Crystal, Space group, Theory, Result
K2CdNp3O12, C2/m, r²SCAN, computed band gap 0.7 eV
BaYIn, P4/nmm, r²SCAN, density of states at the Fermi level 0.23 per eV per atom
YPt₅Si₂, Immm, r²SCAN, R(450 nm) 50 %; R(550 nm) 53 %; R(633 nm) 54 %; R(650 nm) 54 %
Sr3Bi2, I-42d, r²SCAN+rVV10, avg. Bader vol. (Sr) 23.8 Å3; avg. Bader vol. (Bi) 62.4 Å3
LaH₂At, Pmmn, r²SCAN, V_zz at the La nucleus 17.9 ×10²¹ V/m²; La-site field-gradient asymmetry parameter 0.20; magnitude of e²qQ/h at the La site 89.0 MHz; La NQR frequency ν_NQR (highest line) 19.0 MHz; V_zz at the H nucleus -0.34 ×10²¹ V/m²; H-site field-gradient asymmetry parameter 0.23
SrFeAl₄, Pmma, r²SCAN, G 46.0 GPa; modulus of elasticity 109 GPa; Poisson ratio (ν) 0.18; ρ_calc 3.59 g/cc; bulk modulus −V(∂P/∂V) 54.7 GPa; universal elastic anisotropy index 0.94
C₄H₁₄Br₂N₂, P2₁/c, r²SCAN+rVV10, number of 4p electrons per bromine atom in filled states 5.7; occupied Br 4p band centre relative to the VBM -0.46 eV
Ca₂PtAuAl₄, Amm2, r²SCAN, ⟨q_Bader⟩(Ca) 1.37 e; ⟨q_Bader⟩(Pt) -3.86 e; ⟨q_Bader⟩(Au) -3.31 e; ⟨q_Bader⟩(Al) 1.11 e
C₁₈H₁₅N₃O, P2₁, r²SCAN+rVV10, E_f 0.0 eV atom⁻¹
Li6Mn2O5F2, P1, r²SCAN+U, ⟨q_Bader⟩(Li) 0.89 e; ⟨q_Bader⟩(Mn) 1.80 e; ⟨q_Bader⟩(O) -1.43 e; ⟨q_Bader⟩(F) -0.91 e
Ba₇At₂Cl₁₂, P-6, r²SCAN+rVV10, avg. Bader vol. (Ba) 26.3 Å3; avg. Bader vol. (At) 54.2 Å3; avg. Bader vol. (Cl) 30.2 Å3
SrAm₃V₄O₁₆, P-4m2, r²SCAN, avg. Bader vol. (Sr) 15.0 Å3; avg. Bader vol. (Am) 16.3 Å3; avg. Bader vol. (V) 7.5 Å3; avg. Bader vol. (O) 15.4 Å3